Computed values

Crystal; Space group; System; Theory; Result
AuGeAs2; I-42d, no. 122; -; DFT-r2SCAN; "ħω_p (intraband, unscreened) 3.65 eV; energy of the lowest-lying plasmon 15.31 eV; −Re(ε)/Im(ε) at a wavelength of 633 nm 0.00; absorptance averaged over the solar spectrum in the opaque limit 53 %; visible light transmittance of a 10 nm film 41 %; hyperbolic bandwidth 0.00 eV"
Mg2NiPd; P4/mmm, no. 123; -; DFT-r2SCAN; "average Bader charge of Mg 1.57 e; average Bader charge of Ni -1.32 e; average Bader charge of Pd -1.82 e"
V4Cr2Mn3; P-3m1, no. 164; -; DFT-r2SCAN; "mean atoms-in-molecules (AIM) basin volume for V 11.4 Å^3; mean atoms-in-molecules (AIM) basin volume for Cr 13.5 Å^3; mean atoms-in-molecules (AIM) basin volume for Mn 14.6 Å^3"
Li16Nb2ON8; R-3; -; DFT-r2SCAN; "Nb 4d electron count per atom (filled states) 3.2; Nb 4d-band center vs. VBM (occupied states) -2.31 eV; O 2p electron count per atom (filled states) 5.5; O 2p-band center vs. VBM (occupied states) -2.31 eV; N 2p electron count per atom (filled states) 4.6; N 2p-band center vs. VBM (occupied states) -1.27 eV"
Tl4SeS2; Cmcm, no. 63; -; r2SCAN+rVV10; Fermi-level DOS including spin-orbit effects 0.02 per eV per atom
CuH3IO6·H2O; P2_12_12_1, no. 19; -; r2SCAN+rVV10; "O 2p electron count per atom (filled states) 4.9; O 2p-band center vs. VBM (occupied states) -4.00 eV"
GeP7; P2_1/c, no. 14; -; DFT-r2SCAN; "Pugh's ductility index (B/G) 1.48; longitudinal sound velocity 4.60 km s⁻¹; transverse speed of sound 2.74 km s⁻¹; Debye sound velocity vD 3.03 km s⁻¹; ΘD 324 K; minimum lattice thermal conductivity κ_min 0.72 W/(m·K)"
Sc6FeS2; P-62m; -; DFT-r2SCAN; "reflection dip wavelength λ_dip 430 nm; reflectance at the dip minimum 40 %"
Dy3SbO3; C2/m, no. 12; -; DFT-r2SCAN; "mean atoms-in-molecules (AIM) basin volume for Dy 15.2 Å^3; mean atoms-in-molecules (AIM) basin volume for Sb 38.9 Å^3; mean atoms-in-molecules (AIM) basin volume for O 14.7 Å^3"
Fe5CoAl6; P2/m, no. 10; -; DFT-r2SCAN; "elastic modulus c44 129 GPa; elastic modulus c55 49.1 GPa; elastic modulus c66 134 GPa; elastic modulus c15 -31.2 GPa; elastic modulus c25 -2.8 GPa; elastic modulus c35 -21.8 GPa"
La2AuAl7; P-4m2, no. 115; -; DFT-r2SCAN; "average Bader charge of La 1.38 e; average Bader charge of Au -2.28 e; average Bader charge of Al -0.07 e"
SrBOF3; P2_1/c, no. 14; -; r2SCAN shifted to the HSE06 gap; "threshold energy for direct absorption of 1 per micrometer 9.57 eV; theoretical absorption edge offset above Eg 0.66 eV; threshold energy for direct absorption of 10 per micrometer 10.38 eV; absorption coefficient at 589 nm from direct transitions 0.00 per μm; ideal PCE at 0.5 μm absorber thickness (direct transitions only) 0.0 %"
Tl2SnClF5; I4mm; -; r2SCAN+rVV10; "m*_DOS (electrons) 0.77 m_e; NC (300 K) 1.7e+19 per cm³; energy difference between the first and second conduction bands 1.46 eV; mh 1.5 m_e; DOS effective mass m*_DOS (holes) 3.6 m_e; Nv at 300 K 1.7e+20 per cm³"
Zr2PdAl3; R-3m; -; DFT-r2SCAN; "magnetic moment on the zirconium atom 0.54 μB; magnetic moment on the palladium atom 0.05 μB"
Fr2LiCmI6; Fm-3m, no. 225; -; DFT-HSE06; "theoretical lowest direct bandgap 4.05 eV; theoretical band gap in the presence of spin-orbit coupling 3.69 eV"
Ba6RhAs2I3; C2/m; -; r2SCAN+rVV10 shifted to the HSE06 gap; "theoretical absorption edge offset above Eg 0.06 eV; threshold energy for direct absorption of 10 per micrometer 2.22 eV; absorption coefficient at 589 nm from direct transitions 4.1 per μm; ideal PCE at 0.5 μm absorber thickness (direct transitions only) 22.1 %"
LiMgGaF6; P4_2nm, no. 102; -; DFT-r2SCAN; "unsigned quadrupole coupling constant (QCC) of Mg 2.57 MHz; position of the highest-frequency peak in the magnesium NQR spectrum 0.759 MHz; principal EFG component Vzz at the Ga site -1.64 ×10²¹ V/m²; η of the EFG at Ga 0.92; unsigned quadrupole coupling constant (QCC) of Ga 6.80 MHz; position of the highest-frequency peak in the gallium NQR spectrum 3.85 MHz"
NaScTe4; P4/nbm; -; r2SCAN+rVV10; "average Bader charge of Na 0.86 e; average Bader charge of Sc 1.65 e; average Bader charge of Te -0.63 e"
Tl2Zn(H2P2O7)2·2H2O; P-1, no. 2; -; DFT-r2SCAN; "H 1s electron count per atom (filled states) 0.4; H 1s-band center vs. VBM (occupied states) -7.04 eV; P 3p electron count per atom (filled states) 1.1; P 3p-band center vs. VBM (occupied states) -5.37 eV; O 2p electron count per atom (filled states) 5.0; O 2p-band center vs. VBM (occupied states) -3.05 eV"
RhPt3Si4; Pm, no. 6; -; DFT-r2SCAN; "rigidity modulus 90.2 GPa; Young's modulus of elasticity 235 GPa; Poisson ratio (ν) 0.30; crystallographic density Dx 11.3 g/cm³; modulus of hydrostatic compression 200 GPa; universal anisotropic index 0.32"
Y6PaO12; R-3, no. 148; -; DFT-r2SCAN; "mean atoms-in-molecules (AIM) basin volume for Y 12.5 Å^3; mean atoms-in-molecules (AIM) basin volume for Pa 15.9 Å^3; mean atoms-in-molecules (AIM) basin volume for O 14.9 Å^3"
lithium antimonate (LiSbO3); Pnna, no. 52; 121Sb Mössbauer spectrum; DFT-r2SCAN; "Sb Mössbauer isomer shift with respect to InSb 8.14 mm/s; antimony nuclear quadrupole coupling e²Qq 2.44 mm/s; principal EFG component Vzz at the Sb site -5.56 ×10²¹ V/m²; η of the EFG at Sb 0.33"
TiZn2Si; P4/mmm, no. 123; -; DFT-r2SCAN; "perceptual lightness L* 76; a* value -1; CIE b* 1; chroma C* 1"
Y5Al2Bi; I4/mcm, no. 140; -; DFT-r2SCAN; "ratio of absorption cross-section to particle volume for a small sphere suspended in water at wavelengths of 400 to 700 nm 20 μm²/μm³; ratio of absorption cross-section to particle volume for a small sphere suspended in water at wavelengths of 700 to 1350 nm 5.7 μm²/μm³"
CsCdScSe3; P21/m; -; r2SCAN+rVV10; "shortest Cd–Se bond length 2.57 Å; shortest Sc–Se bond length 2.61 Å; shortest Cs–Se bond length 3.55 Å"
ν-dysprosium borate; -; -; r2SCAN shifted to the HSE06 gap; "long-wavelength index of refraction 1.80; electronic contribution to the dielectric constant 3.23; refractive index at a wavelength of 589 nm 1.82; birefringence Δn at long wavelengths 0.098; birefringence (λ = 589 nm) 0.102; Abbe number 64"
BiNi2ScO6; R3, no. 146; -; r2SCAN+U; "principal EFG component Vzz at the Bi site 7.09 ×10²¹ V/m²; η of the EFG at Bi 0.00; unsigned quadrupole coupling constant (QCC) of Bi 72.4 MHz; position of the highest-frequency peak in the bismuth NQR spectrum 12.1 MHz; principal EFG component Vzz at the Sc site 1.76 ×10²¹ V/m²; η of the EFG at Sc 0.00"
CaNi4Si6; I-42m, no. 121; -; DFT-r2SCAN; "mean atoms-in-molecules (AIM) basin volume for Ca 12.0 Å^3; mean atoms-in-molecules (AIM) basin volume for Ni 13.0 Å^3; mean atoms-in-molecules (AIM) basin volume for Si 15.0 Å^3"
KTP-type KGa(PO4)F; -; -; DFT-r2SCAN; electron effective mass m* 0.50 m_e
AgCrHfS4; Imma, no. 74; -; DFT-r2SCAN; energy separation to the next valence band of the same spin 0.00 eV
LiN; Immm, no. 71; -; DFT-r2SCAN; "mean atoms-in-molecules (AIM) basin volume for Li 3.0 Å^3; mean atoms-in-molecules (AIM) basin volume for N 14.9 Å^3"
Mg4Au5Sb; P4/mmm, no. 123; -; DFT-HSE06; theoretical VBM–CBM gap 0.00 eV